Calculated properties

The point defect As_Si (site 1 of 2) in tr6-calcium disilicide (1 out of 16) was studied in DFT (PBEsol), where its mean density of states in a window of roughly ±0.4 eV centred on E_F equals 0.243 states/eV per atom. Within DFT (PBE), a (10-10)-oriented surface of NiMoP2 (nickel molybdenum phosphide) in P63/mmc, hexagonal (14.5 Å thick film) is found to have a mean density of states in a window of roughly ±0.2 eV centred on E_F of 0.452 states/eV per atom. The point defect Pb_Ga in GaIn2P2As in P3m1, trigonal (1 out of 4) was studied in DFT (PBE), where its theoretical gap between the highest occupied and lowest unoccupied levels equals 0.000 eV. The neutral point defect Ge_Si in Si4Ge3C in P-42m, tetragonal (32-atom supercell at -3% equibiaxial strain parallel to (001), pure elements as reservoirs) was studied in WC (remark: doubtful: it includes the strain energy of another functional's geometry), where its formation energy equals 0.33 eV. Within DFT (PBEsol), the γ-stannous fluoride (001) surface in P41212, tetragonal (10.2 Å thick film) is found to have a surface energy σ of 0.18 J/m^2. Within MACE-MPA-0 (machine-learned potential), Sc2GaAlN4 in P4/mmm is found to have a volume per atom of 10.5 Å^3/atom. Within DFT (r2SCAN), a neutral Se vacancy in Sr3SeTe2 in P-6m2 (24-atom cell, from the pure elements) is found to have a formation energy of 5.19 eV. Within DFT (PBE), ordered Ge0.5Si2.5N4 in Pm, monoclinic is found to have a volume per atom of 11.0 Å^3/atom.